First-principles data

| formula | space group | theory | volume [Å³ per atom] |
|---|---|---|---|
| Ag3VS3Te | R3m, rhombohedral | r2SCAN | 27.8 |